{"compound": "La4Ti2W7O27", "space_group": "P321", "system": "wavelength: 633, thickness: 10", "method": "DFT-r2SCAN", "mean interband contribution to Im ε between 800 and 2500 nm": 8.2}
{"compound": "V2WO8", "space_group": "Pmmn, orthorhombic", "method": "r²SCAN+rVV10", "computed band gap [eV]": 1.52}